Computed values

Crystal	Space group	System	Theory	Remark	net magnetic moment μ [μB per atom]	experiment
tetragonal LaCrCl2F4	I4/mmm, No. 139	ferromagnetic configuration	PBEsol	-	0.38	-
Sc2Co9Ga	P4/mmm	-	LDA	-	0.34	-
cubic MnGa4	Im-3m, No. 229	+4.5% [110]/[001] shear strain	HSE06	not the ground state	0.20	-
monoclinic NiGa2S4	C2/m, No. 12	under biaxial strain of -1.5% in the (001) plane	HSE06+D3(BJ)	-	0.00	-
monoclinic TiCo5	Cm, No. 8	-	LDA	-	0.76	-
tetragonal MnRh2Pb4	P4/mmm, No. 123	-	r²SCAN	not the ground state	0.00	-
orthorhombic Mo3Pt3Co2	Pmm2, No. 25	+4.5% [001]/[100] shear strain	r²SCAN	-	0.44	-
tetragonal Ce2PdIn8	P4/mmm, No. 123	at 1 gigapascals	r²SCAN	doubtful: the run may have ended in a false, metastable or unconverged electronic or spin state	0.18	-
hexagonal VZnGa	P63/mmc, No. 194	-	PBEsol+SOC	-	0.35	-
tetragonal NpCuAsO	P4/nmm, No. 129	-	r²SCAN	-	0.79	-
orthorhombic HfZrMoTiO8	P222, No. 16	+1.6% uniaxial strain parallel to [010]	r²SCAN	-	0.17	-
PdCo3	P-6m2	-	LDA	-	1.32	-
hexagonal GdCuSi	P63/mmc, No. 194	under biaxial strain of -3% in the (10-10) plane	LDA+U+SOC	-	2.35	unstrained GdCuSi (AlB2 type, P6/mmm): saturation moment per atom = 2.3 μB
ZrV2Se4Te2	P3m1	spins ferromagnetic	HSE06	-	0.30	-
cubic Ti3PbO	Pm-3m, No. 221	at the lattice parameters of Ti3SnO	HSE06	-	0.88	-
Nb4W2CoNi	R-3m	+2% biaxial strain in the (0001) plane	r2SCAN+rVV10	-	0.35	-
tetragonal Sr3MnFeO7	I4mm, No. 107	-	PBEsol	-	0.54	-
fluorite-type NpH2	-	under biaxial strain of +2.4% in the (001) plane, other dimensions fixed	HSE06	not the ground state	1.20	-
tetragonal FeCo5Ge2	I4/mmm, No. 139	-	PBEsol	-	1.07	-
tetragonal RuPt6Ni	P4/mmm, No. 123	at the lattice parameters of RuIr6Ni	SOGGA	doubtful	0.08	-
tetragonal MnFe4Co2Ni	I4/mmm, No. 139	-	HSE06	-	2.47	-
orthorhombic SrCo3B	Imma, No. 74	-	PBEsol+SOC	-	0.68	-
rhombohedral VSe2	R3m, No. 160	-	LDA	-	0.11	-
BaNiO2	P3121	on the lattice of BaZnO2	PBEsol	-	0.50	-